We ran rev-vdW-DF2 on r²SCAN+rVV10 geometries on one K atom on free-standing graphene with a divacancy whose 4 rim atoms are replaced by N and O in turn (remark: the same calculation in r2SCAN+rVV10 missed its lab check) and found that its E_sheet + E_free atom − E_sheet+atom at the most stable site is 2.46 eV and its lowest-energy-site energy with respect to an adatom on the pristine monolayer is -1.21 eV. When an O atom (bonded to 2 Ga and 1 Zn; 2.14 Å from the defect) at interstitial H (charge -1; as a hydroxyl; nearest metals Ga at 2.5 Å, Ga at 2.6 Å, Ga at 2.6 Å, Ga at 2.7 Å and Ga at 2.8 Å) in amorphous Ga-Zn mixed oxide with a molar Ga-to-Zn ratio of 5:1 is calculated with r²SCAN (remark: not checked against measurements; a learned potential made the glass; metals trap two of the electrons, and in HSE06 such forms are almost never as stable as charge +1; without the cell's charged background, about 0.2 eV higher per unit of positive charge; with the core hole its sign may differ), the O 1s XPS binding energy shift (initial-state approximation) referenced to the mean of all O sites in the defect-free film is 0.28 eV and the initial-state O 1s core-level binding energy shift relative to the same atom in the defect-free structure is 0.10 eV. We ran r²SCAN on CsCl-type IrAl with a Σ3 (55-1)/(117)[1-10] asymmetric tilt grain boundary (remark: a lower structure may exist) and found that its radius of the largest sphere that contains no nucleus is 2.14 angstrom. When the reaction O-H* + Ru(tmm)(CO)3 → O-Ru(CO)3(tmm·H)* (Ru(tmm)(CO)3 = tricarbonyl(trimethylenemethane)ruthenium) at a full inhibitor layer of (dimethylamino)trimethylsilane (bound by SiMe3(NMe2) + H* → SiC3H9* + C2H7N; 0.7 per nm²) on methylated a-SiO2 (SiOCH model) with 2.8 Si-CH3 and 1.4 OH per nm² (1.45 nm² slab cell, gas phase at 10 Pa) is calculated with transition-state theory on ωB97M-V//r²SCAN+rVV10 (remark: not checked against measurements; one patch of a glass that a learned potential made; the slab may have a lower form; with estimated vibrations), the decadic logarithm of the rate coefficient in s⁻¹ for reaction out of the adsorbed state at 250 °C is -6.0. When a substitutional Te impurity at the O site (Te_O) in m-ZrO2 (4-fold Zr-coordinated O site, mean distance 2.21 Å, total magnetic moment 0 μB for q = +4 and 1 μB for q = +3) is calculated with HSE06 (remark: it has rearranged away from the named sites; one charge is never the lowest (negative U); an unsure charge correction), the mass-weighted displacement ΔQ between charge states +4 and +3 is 3.61 amu^½ Å and the largest atomic displacement between the +4 and +3 charge states is 0.26 angstrom. When a shorted capacitor of polar (Pca21) Hf0.5Zr0.5O2 (001) between Mo(110) electrodes (8 cation planes thick, ordered alloy, bcc Mo strained to fit the film, abrupt single-domain model, polarization counted from cubic fluorite, with 1/2 O removed and 1/2 F added for each outermost cation at its top interface, polarized away from the top interface, planes counted from the interface that the polarization points away from) is calculated with r²SCAN+rVV10 (remark: not checked against measurements), the layer-projected DOS at the Fermi energy, cation layer 1 is 0.096 per eV per cation, the layer-projected DOS at the Fermi energy, cation layer 2 is 0.0061 per eV per cation, the layer-projected DOS at the Fermi energy, cation layer 3 is 0.00035 per eV per cation, the layer-projected DOS at the Fermi energy, cation layer 4 is 3.1e-05 per eV per cation, the layer-projected DOS at the Fermi energy, cation layer 5 is 5e-05 per eV per cation and the layer-projected DOS at the Fermi energy, cation layer 6 is 0.00068 per eV per cation. When the displacement of H2O from [SnCl5(H2O)]⁻ by Cl⁻ to form [SnCl6]²⁻ in water is calculated with ωB97M-V/SMD//B3LYP-D4 with 12 explicit outer waters plus a DLPNO-CCSD(T) correction found without them (remark: the same calculation in ωB97M-V/SMD missed its lab check; the method's mean absolute error on like measurements is 2.3 log units), the log₁₀ K_bind (25 °C) is -2.5. When a substitutional Pb impurity at the Al site (Pb_Al) in wurtzite AlN is calculated with HSE06 (remark: a charge may not be stable; this method missed its lab check on levels), the emission FWHM at 300 K for hole capture in charge state 0 is 0.64 eV.